Calculated properties

r2SCAN+rVV10 run on orthorhombic bismuth chromite, silicon-for-bismuth substitution, substituted fraction x = 1/8 (remark: not the ground state) finished: net spin moment of the cell = 23 μB, largest spin moment on one atom = 2.519 μB
r2SCAN+rVV10 run on BaHOBr(0 1 0) slab (Pnma), t_film = 6.5 Å finished: surface energy = 0.49 J/m²